| compound | space group | system | method | remark | average residual resistivity per at.% over crystal directions, dilute limit [μΩ cm per at.%] |
|---|---|---|---|---|---|
| PdSi | Pnma | off-center O on Si's site | LAK + defect scattering theory | not checked against measurements | 37.8 |